Q: What does HSE06+D3 give for InGeSe₃ (R3̄)?
A: The formation energy is -0.50 eV/atom.

Task: estimate the r²SCANh result for SrMn₂F₆ (P3̄1m).
Answer: formation energy -3.41 eV/atom

Task: estimate the r²SCAN result for CoNi₆Al (P4/mmm).
Answer: formation energy -0.20 eV/atom

Q: What does r²SCAN give for MnP-type MoAs (Pnma)?
A: The formation energy is -0.27 eV/atom.

Q: What does r²SCAN give for Sc₂NbNi₉ (P4/mmm)?
A: The formation energy is -0.36 eV/atom.

Task: estimate the r²SCAN result for CaInCrS₄ (Imma).
Answer: formation energy -1.25 eV/atom

Task: estimate the r²SCAN+D4 result for La₄Ir₂I (R3̄m).
Answer: formation energy -0.98 eV/atom

Task: estimate the r²SCAN+rVV10 result for Ag₁₆Cd₇Ge₈IrTe₈Se₂₄ (P1).
Answer: formation energy -0.25 eV/atom